| formula | space group | case | theory | result |
|---|---|---|---|---|
| La₃AlO | #221 | - | r2SCAN-L | density of states N(E) averaged over approximately E_F ± 0.2 eV 0.623 states/eV per atom |
| VCr₃B₂ | #42 | uniaxially strained by +0.8% along [001] | GGA-PBEsol | density of states N(E) averaged over approximately E_F ± 0.2 eV 0.830 states/eV per atom; strain energy per atom 0.831 meV per atom; σ (uniaxial, tension positive) 3.522 GPa |
| La₂Rh₂Ag | #10 | (001)-plane biaxial strain: -1.2% | BEEF-vdW | density of states N(E) averaged over approximately E_F ± 0.2 eV 0.562 states/eV per atom |
| HfZn₂Sb | #119 | - | OFR2 | density of states N(E) averaged over approximately E_F ± 0.2 eV 0.342 states/eV per atom; mean Fermi velocity ⟨v_F⟩ 5.704 10⁵ m/s |
| PdAu | #164 | - | HSE06 | density of states N(E) averaged over approximately E_F ± 0.2 eV 0.592 states/eV per atom; mean Fermi velocity ⟨v_F⟩ 5.267 10⁵ m/s |
| ZrSnTe | P4/nmm | - | r²SCAN | density of states N(E) averaged over approximately E_F ± 0.2 eV 0.232 states/eV per atom |
| rutile NbO₂ | - | - | TASK | density of states N(E) averaged over approximately E_F ± 0.2 eV 0.437 states/eV per atom |
| Au2SiSb | R-3m | on the lattice of Au2GeSb | r²SCAN | density of states N(E) averaged over approximately E_F ± 0.2 eV 0.409 states/eV per atom; mean Fermi velocity ⟨v_F⟩ 10.67 10⁵ m/s; unscreened plasma energy averaged over polarisation directions 8.410 eV; in-plane Drude plasma frequency 8.678 eV; bare c-axis plasma frequency ω_p,c 7.846 eV; ρ_0λ averaged over transport directions 8.657 10⁻¹⁶ Ω m² |
| Li₂PtSb | #216 | - | SCAN | density of states N(E) averaged over approximately E_F ± 0.2 eV 0.281 states/eV per atom; mean Fermi velocity ⟨v_F⟩ 8.781 10⁵ m/s |
| MgRh₂In | #225 | with the lattice vectors of MgNi₂In | GGA-PBEsol | density of states N(E) averaged over approximately E_F ± 0.2 eV 0.300 states/eV per atom; mean Fermi velocity ⟨v_F⟩ 7.408 10⁵ m/s; unscreened plasma energy averaged over polarisation directions 5.795 eV; ρ_0λ averaged over transport directions 11.92 10⁻¹⁶ Ω m² |
| ordered Mg₀.₆Hg₀.₄O | #139 | - | LDA | density of states N(E) averaged over approximately E_F ± 0.2 eV 0.089 states/eV per atom |
| Mo₂Ru | #67 | - | rev-vdW-DF2 | density of states N(E) averaged over approximately E_F ± 0.2 eV 1.073 states/eV per atom |
| TiNiIn₅ | #123 | - | BEEF-vdW | density of states N(E) averaged over approximately E_F ± 0.2 eV 0.704 states/eV per atom |
| Y₂La₂ON₃ | #6 | - | BEEF-vdW | density of states N(E) averaged over approximately E_F ± 0.2 eV 0.203 states/eV per atom |
| Ta₂Ti | #139 | - | LDA | density of states N(E) averaged over approximately E_F ± 0.2 eV 1.784 states/eV per atom; mean Fermi velocity ⟨v_F⟩ 3.429 10⁵ m/s |
| ordered In₀.₈Ga₀.₂As₀.₂Sb₀.₈ | #160 | P = 6 GPa | v2-sregTM | density of states N(E) averaged over approximately E_F ± 0.2 eV 0.025 states/eV per atom |
| LaScNiCu | #38 | - | LDA | density of states N(E) averaged over approximately E_F ± 0.2 eV 0.833 states/eV per atom |
| NbZrCN | #160 | - | GGA-PBEsol | density of states N(E) averaged over approximately E_F ± 0.2 eV 0.329 states/eV per atom; mean Fermi velocity ⟨v_F⟩ 6.791 10⁵ m/s |
| CuNbGe | #139 | - | PBEsol+SOC | density of states N(E) averaged over approximately E_F ± 0.2 eV 0.259 states/eV per atom |
| CaPtGe | Imm2 | - | r2SCAN+SOC | density of states N(E) averaged over approximately E_F ± 0.2 eV 0.332 states/eV per atom |
| BaLuIn₂ | #123 | - | OFR2 | density of states N(E) averaged over approximately E_F ± 0.2 eV 0.700 states/eV per atom; mean Fermi velocity ⟨v_F⟩ 4.713 10⁵ m/s |
| HfZrMoRh | P4mm | - | SCAN | density of states N(E) averaged over approximately E_F ± 0.2 eV 0.805 states/eV per atom; mean Fermi velocity ⟨v_F⟩ 3.412 10⁵ m/s |
| Ag₄IrCu | #97 | - | r²SCAN | density of states N(E) averaged over approximately E_F ± 0.2 eV 0.439 states/eV per atom; unscreened plasma energy averaged over polarisation directions 3.659 eV; in-plane Drude plasma frequency 3.584 eV; bare c-axis plasma frequency ω_p,c 3.805 eV; ρ_0λ averaged over transport directions 19.55 10⁻¹⁶ Ω m²; resistivity–mean free path product in the basal plane 19.81 10⁻¹⁶ Ω m² |
| Ta₂VMnCo₂ | #12 | - | rVV10 | density of states N(E) averaged over approximately E_F ± 0.2 eV 1.274 states/eV per atom; near-E_F spin polarization -9.57 %; maximum local spin moment 1.030 μ_B |